{"compound": "amorphous-phase InGaZnO4", "system": "O atom (bonded to 1 In, 1 Ga and 2 Zn; 3.31 Å from the defect) at interstitial H (charge +1; as a hydroxyl; nearest metals Ga at 2.3 Å, In at 2.6 Å, Ga at 2.6 Å, Zn at 2.7 Å and Ga at 2.9 Å)", "method": "HSE06 on r2SCAN geometries", "remark": "such values missed their lab check; a learned potential made the glass", "¹⁷O quadrupolar coupling constant C_Q [MHz]": -2.35}